DFT results

monoclinic (P21/c) Hf0.5Zr0.5O2 with La on 6.25% of the cation sites and compensating vacancies on 1.56% of the O sites, clamped to the polar phase's (111) plane at -3% biaxial strain, in its own lowest orientation, one quasi-random Hf15Zr15La2O63 cell | r2SCAN+rVV10 | mean atomic charge of La from Bader analysis: 2.13 e | mean atomic charge of Hf from Bader analysis: 2.71 e | mean atomic charge of Zr from Bader analysis: 2.67 e | mean atomic charge of O from Bader analysis: -1.35 e
Si0.5Ge0.5(100)-(2×1), with one Cl on each dimer atom, after adsorbing 13.1 O per nm², removal of one surface atom as GeO(g), 1.23 nm² cell | RPBE//r2SCAN+rVV10 (remark: not checked against measurements; a rebuilt layer, which a real surface needn't reach; an upper bound; one random arrangement of the alloy) | energy required for removal at the least strongly held site found, any ligands being taken from the surface: 3.30 eV
aqueous-phase reaction of HF2⁻ with Si(OH)3-SiH3 (Si cluster model) that breaks the Si-Si bond, 3 extra explicit H2O, [etchant] = 1 M, associative pathway | PBE0-D3(BJ)/SMD//B3LYP-D4 (remark: this method missed its lab check; the change with temperature is unreliable) | log10 of the pseudo-first-order Eyring rate constant per bond in s⁻¹ at 80 °C and 1 mol/L etchant: 3.6
amorphous InGaZnO_x (In/Ga/Zn molar ratio 1/1/2), O atom (bonded to 2 In, 1 Ga and 1 Zn; 2.84 Å from the defect) at an O vacancy (charge +2; the missing O was bonded to 1 In, 1 Ga and 2 Zn; nearest metals Zn at 2.4 Å, In at 2.5 Å, Zn at 2.7 Å, Zn at 2.9 Å and Ga at 3.0 Å) | r2SCAN (remark: not checked against measurements; a learned potential made the glass; includes a lasting rearrangement of the glass; without the cell's charged background, about 0.2 eV higher per unit of positive charge; with the core hole its sign may differ) | initial-state O 1s core-level binding energy shift relative to the O average in the defect-free film: 0.56 eV | initial-state chemical shift of the O 1s XPS binding energy from the same atom's defect-free value: 0.50 eV
bare, unpassivated NiSi(010) (space group No. 62, Pnma setting, b shortest), C atom (bonded to 2 H, C and Ga, and to Ni of the surface) of intact adsorbed GaEt3, coverage = 0.89/nm2 | PBEsol ΔSCF on r2SCAN+rVV10 geometries (remark: not checked against measurements; the thin slab distorts; the surface is metastable, as it has a lower form; partly dissociated, with a bond stretched by over 18%; at best metastable, as a reacted form is lower) | core-level C 1s binding-energy shift (relative to C bonded to 2 H, C and Ga in gaseous GaEt3, after adding the adsorbate-free surface's work function): -1.26 eV
SiO2(101) (α-cristobalite, single SiOH: 4.9 nm⁻²), surface O atom (bonded to H and Si, and to Hf of the adsorbate; level with the adsorbate-free surface's top heavy atom) beside the adsorbed product of the step O-Hf(NEtMe)3* + tBuOH → O-Hf(NEtMe)2(OtBu)* + HNEtMe (earlier: Hf(NEtMe)4 binds at O-H and loses NEtMe as HNEtMe), coverage = 0.61/nm2 | HSE06 ΔSCF on r2SCAN+rVV10 geometries (remark: its lab check passed, but had no case like this; the product may have lower forms) | O 1s core-electron binding energy (CEBE) from the adsorbate-free substrate's vacuum level on a scale anchored to one measured line: 538.79 eV | O 1s core-level shift with respect to the substrate line: 0.83 eV
reaction cyclo[C(CCH2)CCHCHCH]* → cyclo[CCCHCHCH]* + CH2C* on Ru/Si-terminated CsCl-type RuSi(110) | optB88-vdW//rev-vdW-DF2 (remark: the same calculation in rev-vdW-DF2 missed its lab check) | E_a from the adsorbed reactant: 1.65 eV
Al3Lu (space group Pm-3m), randomly placed Al atoms on Lu sites, 5.8 per 100 lattice sites, or 23% of the Lu sites | r2SCAN on PBEsol geometries | approximate percentage of the projected density of states at E_F on Lu atoms: 57 % | approximate percentage of the projected density of states at E_F on Al atoms: 43 %